ordered Hf1.5Zr1.5N2 (Cm, no. 8) by PET-OMat-S (machine-learned potential) → incompressibility 186 GPa
BiRuO3 (R3c), at 5 GPa by CHGNet 0.3.0 (machine-learned potential) → incompressibility 187 GPa
ordered Al0.5In0.5CuO2 (P-3m1, no. 164), same cell size and shape as ScCu2InO4 by r2SCAN+D3(BJ) → incompressibility 103 GPa
hexagonal CdTe by Stillinger-Weber (force field) → incompressibility 43 GPa [measured: CdTe (cubic ZnS type, F-43m): bulk modulus = 42 GPa (mean cation polyhedral modulus, equals crystal's by symmetry)]
YScInN3 (Pm) by MACE-MPA-0 (machine-learned potential) → incompressibility 158 GPa
Ag3CuAl8 (C222, no. 21) by MACE-MPA-0 (machine-learned potential) → incompressibility 86 GPa
CdHgTe2 (P-4m2) by PET-OMat-S (machine-learned potential) → incompressibility 33 GPa
LaLuS3 (P21/m) by MACE-MPA-0+D3(BJ) (machine-learned potential) → incompressibility 55 GPa
TiTaCu2 (Fm-3m) by DFT-PBE → incompressibility 158 GPa
ordered Cd0.5Zn0.5Te (P3m1, no. 156) by DFT-PBE → incompressibility 38 GPa
face-centered cubic Ru by SevenNet-l3i5 (machine-learned potential) → incompressibility 318 GPa [measured: Ru (P63/mmc): bulk modulus = 320.8 GPa (300 K)]
B1 VC, same cell size and shape as VN by DFT-PBE → incompressibility 343 GPa
In6As5Sb (Pm) by PET-MAD-S 1.6 (machine-learned potential) → incompressibility 53 GPa
GaAlAs2 (P-4m2) by AM05 → incompressibility 70 GPa
ordered AlP0.8As0.2 (Imm2, no. 44) by GFN1-xTB (tight binding) → incompressibility 69 GPa
ordered In0.75Sc0.25N (P3m1, no. 156), same cell size and shape as In3AlN4 by SevenNet-l3i5 (machine-learned potential) → incompressibility 160 GPa
ordered CuIn0.5Ga0.5O2 (P-3m1, no. 164) by DFT (LDA) → incompressibility 156 GPa
Tl2Ga2Se3Te (P3m1) by PET-OMAD-S+D3(BJ) (machine-learned potential) → incompressibility 36 GPa
SnSi3 (Fmm2), on the lattice of GeSi3 by GFN1-xTB (tight binding) → incompressibility 105 GPa
Lu2ZnS4 (Fd-3m) by MACE-MPA-0 (machine-learned potential) → incompressibility 69 GPa
hexagonal YGaO3 (P63cm, no. 185) by DFT-r2SCAN → incompressibility 174 GPa
tetragonal HfO2 by DFT-PBEsol → incompressibility 207 GPa [measured: HfO2 (PbCl2 type, Pnma): bulk modulus = 340 GPa]
Co6ZrSiGe5 (P-6m2, no. 187) by PET-OMat-S (machine-learned potential) → incompressibility 172 GPa
BaCaZr2O6 (Pmm2) by MACE-MPA-0 (machine-learned potential) → incompressibility 129 GPa